Calculated properties

DFT (PBEsol) run on monoclinic CuAsSe4 (space group C2/c) finished: shortest distance from Cu to another atom = 2.280 Å